First-principles data

Formula & Space group & System & Functional & Remark & Result & measured \\
\hline
PtSi(011) slab with one P atom substituted at the Pt site 4.0 Å below its Si-terminated surface & - & c > a > b cell setting & rev-vdW-DF2 & this method missed its lab check on pure metals & substitution energy (P taken from gaseous PH3 minus 3/2 H2, Pt returned to solid Pt) 2.26 eV & - \\
AlEt3 adsorbed on bare θ-TaN(0001), ending in Ta & - & non-dissociative adsorption, θ = 1.12 nm⁻² & rev-vdW-DF2 & the same calculation in r2SCAN+rVV10 missed its lab check; counts from the monomer, though the vapour can be largely dimers; the surface is metastable, as it has a lower form & adsorption energy (negative if bound) -2.64 eV & - \\
one F atom replacing one O atom in amorphous In-Ga-Zn oxide (In:Ga:Zn atomic ratio 1:4:1) & - & on O site, pre-defect bond distances to Ga/Zn/In = 1.82/1.96/2.08 Å & HISS & a learned potential made the glass; not checked against measurements; one site in one model & reaction energy of filling the O vacancy (negative if favourable) (from ½F2, charge 0 when empty and +1 when filled, Fermi level at the conduction band minimum) -3.70 eV; reaction energy of filling the O vacancy (negative if favourable) (from ½F2, charge +2 when empty and +1 when filled, Fermi level at the conduction band minimum) -6.14 eV & - \\
amorphous In$_2$O$_3$ (a-In$_2$O$_3$) & - & O atom (neighbours In at 2.12 Å (which has 5 O), In at 2.13 Å (5 O), In at 2.19 Å (6 O), In at 2.26 Å (6 O)), non-defective cell, melt-quench realization 4, spectrum broadened by 1 eV, photon energies calibrated using the experimental ZnO peak & r2SCAN with half a core hole & not checked against measurements; a learned potential made the glass & peak cross-section of the O K-edge absorption (1st of 3 peaks) 1.10 Mb; peak cross-section of the O K-edge absorption (2nd of 3 peaks) 1.06 Mb; peak cross-section of the O K-edge absorption (3rd of 3 peaks) 0.36 Mb & - \\
dissociation of adsorbed HN(CH$_3$)$_2$ into N(CH$_3$)$_2$* and H* on Si-terminated t-WSi$_2$(112) (tetragonal) & - & - & optB88-vdW//rev-vdW-DF2 & not checked against measurements & reaction energy (each species adsorbed separately) -0.53 eV & - \\
interstitial N atom beneath the Rh(111) surface & - & N coverage 5.3 atoms/nm² (3 per cell), most weakly bound atom at its most stable subsurface site within 2.15 Å of the surface, the rest staying adsorbed & rev-vdW-DF2 & - & vibrational frequency of N in the fixed host (lowest of three modes) 546 cm⁻¹; vibrational frequency of N in the fixed host (middle of three modes) 563 cm⁻¹; vibrational frequency of N in the fixed host (highest of three modes) 768 cm⁻¹ & - \\
amorphous oxide with a metal composition of In:Ga:Zn = 2:1:1 & - & Zn atom (bonded to 4 O at 1.90 to 2.05 Å), quenched sample no. 2, free of defects & LAK on r2SCAN geometries & such values missed their lab check; a learned potential made the glass; the sign means little, as η is near 1 & quadrupole coupling C_Q of ⁶⁷Zn 16.1 MHz & - \\
amorphous oxide with a metal composition of In:Ga:Zn = 4:1:1 & - & Zn atom (bonded to 4 O; 2.34 Å from the defect) at interstitial H (charge -1; as H on metal; nearest metals Zn at 1.7 Å, Ga at 1.7 Å, Zn at 2.3 Å, Zn at 2.7 Å and Ga at 3.1 Å) & DFT-r2SCAN & such values missed their lab check; a learned potential made the glass; usually not the lowest form at this charge & quadrupole coupling C_Q of ⁶⁷Zn 20.5 MHz; field-gradient asymmetry η 0.43 & - \\
(6-1-50)-oriented Ru surface & P6$_3$/mmc & vicinal surface without reconstruction, (10-10) terraces ending in two closely spaced planes, edge termination ranked second in stability by PBEsol, whose most undercoordinated atom is 5-coordinate Ru & r2SCAN+rVV10 on rescaled PBEsol geometries & not checked against measurements; run without spin, though a magnetic state lies lower & work function 4.59 eV & Ru (hexagonal close packed, P63/mmc): work function = 4.71 eV \\
the reaction MoOCl4* → MoOCl3* + Cl* on Mo(110) & - & - & rev-vdW-DF2 & this method missed its lab check; the saddle has no imaginary mode on a rigid slab; it probably has a faster way to split; the saddle is mainly another motion than the bond's breaking & activation barrier from the adsorbed reactant 0.00 eV; energy of the transition state relative to the gas-phase reactant -6.07 eV & - \\
amorphous InGaZnO$_4$ (a-InGaZnO$_4$) & - & O atom (bonded to 3 Ga; 3.98 Å from the defect) at an O vacancy (charge 0; the missing O was bonded to 2 Ga and 1 Zn; nearest metals Ga at 1.6 Å, Zn at 1.6 Å, Ga at 1.7 Å, Zn at 3.1 Å and In at 3.3 Å) & LAK on r2SCAN geometries & such values missed their lab check; a learned potential made the glass & quadrupole coupling C_Q of ¹⁷O 5.27 MHz & - \\
Mg in place of one Al atom 4.7 Å below the Al-terminated θ-CuAl2(001) surface & - & - & r2SCAN+rVV10 on rescaled rev-vdW-DF2 geometries & the same calculation in rev-vdW-DF2 missed its lab check on pure metals & substitution energy (Mg taken from solid Mg, Al returned to solid Al) 0.10 eV & - \\